Formula	Space group	System	Theory	Remark	Result
Ti2Sn3S7Se3	P3m1	-0.75% uniaxial strain along [11-20]	rVV10	doubtful: the cells may differ in a second way, such as a distortion that only some of them made, so their differences needn't come from the stated change	elastic strain energy 0.350 meV atom⁻¹
S6 Sn1 Ti1 Zr1	#156	uniaxial [11-20] strain of +2%, laterally clamped	r²SCAN+D3(BJ)	-	elastic strain energy 3.740 meV atom⁻¹; uniaxial stress (+ tensile, − compressive) 2.706 GPa
Ga6 In1 P7	#44	(001) plane strained biaxially by +2.4%	GFN1-xTB (tight binding)	-	elastic strain energy 8.237 meV atom⁻¹; ⟨σ∥⟩ (tension positive) 2.350 GPa
Ca1 Ge2 Se4 Sr1	#10	(001) plane strained biaxially by -1.2%	PET-OMat-S (machine-learned potential)	-	elastic strain energy 1.906 meV atom⁻¹; ⟨σ∥⟩ (tension positive) -0.980 GPa
Cd1 O3 Sr2	#44	(001) plane strained biaxially by +2.4%	PBEsol	-	elastic strain energy 10.11 meV atom⁻¹; ⟨σ∥⟩ (tension positive) 4.216 GPa
Al1 In2 Mg1	#119	(001) plane strained biaxially by +3%	PBEsol	doubtful	elastic strain energy 5.573 meV atom⁻¹
zinc blende Si0.5Ge0.5	#216	under biaxial strain of +2% in the (110) plane, other dimensions fixed	AM05	-	elastic strain energy 10.05 meV atom⁻¹; ⟨σ∥⟩ (tension positive) 3.570 GPa
Pb1 Si5 Sn2	#111	-1.5% [001] uniaxial strain	PET-MAD-S 1.6 (machine-learned potential)	-	elastic strain energy 1.119 meV atom⁻¹; uniaxial stress (+ tensile, − compressive) -0.914 GPa
Cd1 Se1 Te3 Zn3	#38	under biaxial strain of +1% in the (010) plane, other dimensions fixed	Stillinger-Weber (force field)	-	elastic strain energy 2.119 meV atom⁻¹; ⟨σ∥⟩ (tension positive) 1.190 GPa
aluminum nitride (AlN)	#225	under biaxial strain of -3% in the (110) plane, other dimensions fixed	SG4	-	elastic strain energy 35.68 meV atom⁻¹; ⟨σ∥⟩ (tension positive) -24.46 GPa
BaLaNO	R3m	+1.5% biaxial strain in the (10-10) plane, other dimensions held	r²SCAN	-	elastic strain energy 5.675 meV atom⁻¹; ⟨σ∥⟩ (tension positive) 2.900 GPa
Ca3CoC4	C2/m	-0.5% biaxial strain in the (100) plane	PET-OMat-S (machine-learned potential)	doubtful: it relaxed to a cell whose proportions differ from the given one's by over 8%	elastic strain energy 0.169 meV atom⁻¹; ⟨σ∥⟩ (tension positive) -0.369 GPa
Al3 Ga2 In1 N6	#8	under biaxial strain of +3% in the (001) plane, other dimensions fixed	r²SCAN	-	elastic strain energy 29.08 meV atom⁻¹; ⟨σ∥⟩ (tension positive) 12.69 GPa
Se6 Ti2 Zr1	#148	(0001) plane strained biaxially by +4.5%	r²SCAN+D3(BJ)	-	elastic strain energy 37.31 meV atom⁻¹; ⟨σ∥⟩ (tension positive) 5.454 GPa
3R-molybdenum ditelluride	-	(0001) plane strained biaxially by -1.5%	r²SCAN+rVV10	-	elastic strain energy 5.870 meV atom⁻¹; ⟨σ∥⟩ (tension positive) -2.373 GPa
Al1 B2 Ga1 N4	#6	(010) plane strained biaxially by +3%	PBEsol	-	elastic strain energy 29.51 meV atom⁻¹; ⟨σ∥⟩ (tension positive) 18.49 GPa
Hg5 Mg2 S7	#160	strained +1.5% in shear between [0001] and [1-100]	r²SCAN	-	elastic strain energy 0.246 meV atom⁻¹; stress in shear 0.211 GPa
Cs5 K3 S2 Se2	#8	+2.4% [100] uniaxial strain	PBEsol	-	elastic strain energy 0.913 meV atom⁻¹; uniaxial stress (+ tensile, − compressive) 0.287 GPa
cubic KTO	-	uniaxial [111] strain of +2%, laterally clamped	PET-OMAD-S (machine-learned potential)	-	elastic strain energy 4.855 meV atom⁻¹; uniaxial stress (+ tensile, − compressive) 6.080 GPa
As1 Bi1 Lu2 O8	#5	(001) plane strained biaxially by +2.4%	r²SCAN+rVV10	doubtful: the cells may differ in a second way, such as a distortion that only some of them made, so their differences needn't come from the stated change	elastic strain energy 6.726 meV atom⁻¹; ⟨σ∥⟩ (tension positive) 4.649 GPa
t-lanthanum niobate	-	(001) plane strained biaxially by +0.8%	WC	-	elastic strain energy 1.365 meV atom⁻¹; ⟨σ∥⟩ (tension positive) 1.987 GPa
Ga2 Ge1 Te1	#122	(001) plane strained biaxially by +1%	r²SCAN	-	elastic strain energy 1.467 meV atom⁻¹; ⟨σ∥⟩ (tension positive) 0.875 GPa
Cs2 Mg2 S4 Sr1	#12	(001) plane strained biaxially by -0.8%	PBEsol	-	elastic strain energy 0.738 meV atom⁻¹; ⟨σ∥⟩ (tension positive) -0.519 GPa
ordered Sc0.75Al0.25N	#221	-2.25% [001] uniaxial strain	r²SCAN	-	elastic strain energy 6.949 meV atom⁻¹; uniaxial stress (+ tensile, − compressive) -9.211 GPa
ZnHgO2	C2/c	-3% biaxial strain in the (001) plane	r²SCAN	-	elastic strain energy 8.979 meV atom⁻¹; ⟨σ∥⟩ (tension positive) -3.461 GPa
AlB2-type zirconium diboride	-	(10-10) plane strained biaxially by -0.5%	MACE-MPA-0 (machine-learned potential)	-	elastic strain energy 0.963 meV atom⁻¹; ⟨σ∥⟩ (tension positive) -2.975 GPa
anatase titanium dioxide	-	uniaxial [110] strain of +1.5%, laterally clamped	GFN1-xTB (tight binding)	-	elastic strain energy 1.846 meV atom⁻¹; uniaxial stress (+ tensile, − compressive) 3.794 GPa
Ba2 La1 O6 Zr1	#12	-2.4% [010] uniaxial strain	MACE-MPA-0 (machine-learned potential)	-	elastic strain energy 3.168 meV atom⁻¹; uniaxial stress (+ tensile, − compressive) -2.412 GPa
Ti2GaGe3	Amm2	+0.8% biaxial strain in the (001) plane	PET-OMAD-S (machine-learned potential)	-	elastic strain energy 1.674 meV atom⁻¹; ⟨σ∥⟩ (tension positive) 2.098 GPa
ordered GaP0.5As0.5	#156	(0001) plane strained biaxially by -1%	PBEsol	-	elastic strain energy 2.861 meV atom⁻¹; ⟨σ∥⟩ (tension positive) -1.901 GPa
In2Si2O7	C2/m	-1% uniaxial strain along [001]	PET-MAD-S 1.6 (machine-learned potential)	-	elastic strain energy 0.556 meV atom⁻¹; uniaxial stress (+ tensile, − compressive) -1.462 GPa
H4 K1 Pt2 Rb3	#115	-2.4% [100] uniaxial strain	PBEsol	-	elastic strain energy 1.337 meV atom⁻¹; uniaxial stress (+ tensile, − compressive) -0.704 GPa